{"formula": "interstitial H in amorphous In2O3 (in cells of 150 atoms)", "case": "charge -1, as a hydroxyl whose O is bonded to In at 2.20 Å, In at 2.25 Å, In at 2.30 Å, with the next O 1.72 Å from H", "xc": "r2SCAN", "remark": "a learned potential made the glass; this method's wavenumbers just missed their lab check", "O-H stretching mode frequency (harmonic) [cm⁻¹]": 3376, "r(O–H) [Å]": 0.981, "Bader charge of the hydrogen atom [e]": 0.60}
{"formula": "clean GaAs(001)-c(4×4)β surface", "case": "reaction SbH3(g) → SbH2* + H* (dissociative adsorption) at the two atoms of one dimer (bare As and bare As), the dimer is the middle one of its block, 1.28 nm² cell", "xc": "RPBE//r²SCAN+rVV10", "remark": "not checked against measurements; other bonds change too", "reaction energy relative to the separated reactants [eV]": 1.10}
{"formula": "amorphous In-Zn oxide (In:Zn = 1:2)", "case": "O atom (neighbours Zn at 1.94 Å (which has 4 O), Zn at 1.97 Å (4 O), Zn at 2.00 Å (4 O), In at 2.19 Å (4 O); 3.15 Å from the defect) at an O vacancy (charge 0; the missing O was bonded to 1 In and 3 Zn; nearest metals Zn at 1.6 Å, In at 1.6 Å, Zn at 2.2 Å, Zn at 2.8 Å and In at 3.3 Å)", "xc": "HSE06 on r²SCAN geometries", "remark": "such values missed their lab check; a learned potential made the glass; it may ionize in a larger cell", "electric quadrupole coupling constant C_Q of the O-17 nucleus [MHz]": -2.84, "electric-field-gradient (EFG) asymmetry η": 0.56}
{"formula": "α-cristobalite SiO2(101) with a single-silanol density of 4.9 nm⁻²", "case": "band of the rock of CH3 bonded to Si (the highest in wavenumber of 3 such; 3 modes per cell) at the reacting site before the step O-SiMe3* + SiCl4 → O-SiCl3* + SiMe3Cl (earlier: SiMe3(NMe2) binds at O-H and loses NMe2 as HNMe2), 1.6 nm² cell", "xc": "r²SCAN+rVV10", "remark": "such values missed their lab check in r2SCAN+rVV10", "intensity-weighted ⟨ν̃_harm⟩ [cm⁻¹]": 856, "ν̃_harm with H replaced by ²H [cm⁻¹]": 753}
{"formula": "missing O atom with S added, near the boundary of amorphous HfO2 on amorphous InGaZnO4", "case": "5.7 Å into the amorphous HfO2 from interface 1", "xc": "HISS", "remark": "one site in one model; one charge is only metastable; the passivant doesn't stay bonded at the defect; includes a wider rearrangement of the stack; an unsure charge correction; the same calculation in HSE06 missed its lab check", "Et − Ev (+6/0), a-InGaZnO4 [eV]": 3.66}
{"formula": "adsorbate-free Ir(111) surface", "case": "ordered monolayer of the thiol C10H5F17S (R-SH → RS* + ½ H2, R = 1H,1H,2H,2H-perfluorodecyl)", "xc": "optB88-vdW on rev-vdW-DF2 geometries", "remark": "not checked against measurements; a thicker slab probably binds a little more strongly; a small difference, which magnifies errors", "reaction energy per additional molecule as coverage goes from 2.24 to 2.62 nm⁻² (negative if favourable) [eV]": -3.2, "reaction energy per additional molecule as coverage goes from 2.62 to 3.14 nm⁻² (negative if favourable) [eV]": -2.4}
{"formula": "HfO2(-111) (monoclinic, clean surface)", "case": "band of the symmetric C-H stretch of CH3 bonded to Si (the lower in wavenumber of 2 such; one mode per cell) at the reacting site after the step SiMe3Cl → SiMe3* + Cl*, 1.3 nm² cell", "xc": "r²SCAN+rVV10", "remark": "such values missed their lab check in r2SCAN+rVV10; the product may have lower forms", "vibrational frequency in the harmonic approximation [cm⁻¹]": 2960, "ν_anh (Morse estimate) [cm⁻¹]": 2833, "ν̃_harm with H replaced by ²H [cm⁻¹]": 2136}
{"formula": "corundum-type gallium(III) oxide", "case": "vanadium dopant on a gallium site", "xc": "HSE06", "remark": "this method missed its lab check", "maximum stable charge state [e]": 2}
{"formula": "tetragonal ZrSiO4 (zirconium orthosilicate)", "sg": "#141", "case": "nickel at an interstitial site (Ni(i))", "xc": "DD-RSH-CAM", "remark": "a lower state may be missing; less sure for a partly filled d or f shell; this method missed its lab check", "(3+/2+) level relative to the valence band maximum [eV]": 0.39, "(3+/2+) level's depth below the conduction band minimum [eV]": 7.60, "(2+/+) level relative to the valence band maximum [eV]": 5.58, "(2+/+) level's depth below the conduction band minimum [eV]": 2.42, "(+/-) level relative to the valence band maximum [eV]": 7.15, "(+/-) level's depth below the conduction band minimum [eV]": 0.85}
{"formula": "the reaction Si2H6* → SiH3SiH2* + H* on Ni/Si-terminated NiSi(111) precovered with 1.3 iPr-amd per nm²", "case": "1.54 nm² cell, iPr-amd: N,N'-diisopropylacetamidinate", "xc": "harmonic transition-state theory on r²SCAN+rVV10//rev-vdW-DF2", "remark": "the same calculation in rev-vdW-DF2 missed its lab check on clean surfaces' barriers; the layer rearranges into a higher form than its reference, and a lower one may exist; the barrier may be far too high, as the top wasn't joined to the reactant; any barrier to entering the layer is left out; no saddle, as the path falls straight to the products", "log10 of the reactive sticking coefficient at 300 °C, neglecting site blocking by the layer": 0.0}
{"formula": "the reaction AlH(CH3)2* → Al(CH3)2* + H* on Al/Ni-terminated NiAl(110) precovered with 3.0 (EtCp) per nm²", "case": "1.64 nm² cell", "xc": "r²SCAN+rVV10//rev-vdW-DF2", "remark": "the same calculation in rev-vdW-DF2 missed its lab check on clean surfaces' barriers; the layer rearranges into a higher form than its reference, and a lower one may exist; any barrier to entering the layer is left out", "ETS − E(gas-phase reactant) [eV]": -1.35}
{"formula": "scandium-doped Hf0.5Zr0.5O2, antipolar orthorhombic phase (Pbca), 12.5% of cation sites doped, 3.12% of oxygen sites vacant as compensation", "case": "clamped to the polar phase's (001) plane at +2% biaxial strain, in its own lowest orientation, one quasi-random Hf14Zr14Sc4O62 cell", "xc": "r2SCAN", "remark": "not checked against measurements", "smallest pseudocubic lattice constant [Å]": 4.975, "intermediate pseudocubic lattice constant [Å]": 5.155, "longest pseudocubic lattice parameter [Å]": 5.339}
{"formula": "thermal ALD of TiSi2 on Si/Ti-terminated C54-TiSi2(131) (axes a < b < c) from Ti(CH3CH(CH3)O)4, then SiH4, then H2", "case": "doses: 10 Pa for 2 s then 100 Pa for 10 s then 100 Pa for 10 s, with 5 s purges", "xc": "a mean-field microkinetic model on rev-vdW-DF2 (worse than guessing on published processes)", "remark": "this model missed its lab check; growth from the precursor alone may be false; the model has no sink for the precursor's carbon, so any that stays limits growth; saturation is unsure, as dense layers rebuild the surface; no growth of TiSi2, with solid SiC favoured; that may be false, as this functional puts deposition too far uphill", "net growth per cycle (GPC) of Si at 100 °C [atoms/nm²]": 0.00, "net growth per cycle (GPC) of Ti at 100 °C [atoms/nm²]": 0.00, "net growth per cycle (GPC) of Si at 200 °C [atoms/nm²]": 0.00, "net growth per cycle (GPC) of Ti at 200 °C [atoms/nm²]": 0.00}
{"formula": "aluminum (111) (clean starting surface, added chlorine coverage 10.9 nm⁻²)", "case": "recoil ejection of AlCl from the surface, kick along the outward normal to the group fragment of 1 Al and 1 Cl as a whole with ligands that it shared with its neighbours, which has 7 Al-Al and 1 Cl-Al bonds to the surface and whose Al lies 5.66 Å below the highest atom, 0.83 nm² cell at 0 K, one trajectory after a recoil of 3.125 eV", "xc": "r²SCAN molecular dynamics", "greatest force pulling the fragment of 1 Al and 1 Cl back [eV/Å]": 1.29, "rise of the fragment of 1 Al and 1 Cl at the greatest force [Å]": 0.51, "angle of its flight from the normal (as the fragment of 1 Al and 1 Cl comes clear) [degrees]": 6, "kinetic energy of its lateral motion (as the fragment of 1 Al and 1 Cl comes clear) [eV]": 0.00, "kinetic energy of its rotation and vibration (as the fragment of 1 Al and 1 Cl comes clear) [eV]": 0.04, "kinetic energy of the slab (as the fragment of 1 Al and 1 Cl comes clear) [eV]": 0.47}
{"formula": "reaction [Ta(H2PO4)2(OH)3(H2O)](aq) ⇌ [Ta(HPO4)(H2PO4)(OH)3]⁻(aq) + H2O + H⁺(aq)", "case": "ligand, in any protonation state: phosphate", "xc": "r²SCAN-D4/SMD//B3LYP-D4 with 12 explicit outer waters", "remark": "the same calculation in ωB97M-V/SMD missed its lab check; the method's mean absolute error on like measurements is 2.6 log units", "dissociation constant (pKa, 25 °C)": -0.5}
{"formula": "the aqueous cleavage of the Si-O bond of Si((CH2)3NH2)(OH)2-OSiH3 (a cluster model of a low-k film or a silane's monolayer) by water (helped by H3PO4)", "case": "3 further explicit waters, etchant at 1 mol/L, associative path", "xc": "ωB97M-V/SMD//B3LYP-D4", "remark": "this method missed its lab check; the change with temperature is unreliable", "overall free-energy barrier ΔG‡ (80 °C, largest climb from the reactants or any earlier minimum) [kJ/mol]": 67.0, "log10 of the per-bond transition state theory rate in s⁻¹ at 80 °C in 1 M etchant": 3.0, "overall free-energy barrier ΔG‡ (160 °C, largest climb from the reactants or any earlier minimum) [kJ/mol]": 68.9, "log10 of the per-bond transition state theory rate in s⁻¹ at 160 °C in 1 M etchant": 4.7}